At the r²SCAN level, beta-tellurium trioxide shows a formation energy of -0.9 eV per atom. In the lab, it shows a formation enthalpy of -352 kJ/mol.